Within rev-vdW-DF2, adsorbed N2O → adsorbed NO + adsorbed N on Ir(111) bearing 2.5 Me-amd ligands per nm² (1.61 nm² cell, Me-amd: N,N'-dimethylacetamidinate) (remark: not checked against measurements) is found to have a surface reaction energy ΔE, each adsorbate in its own cell of -1.12 eV.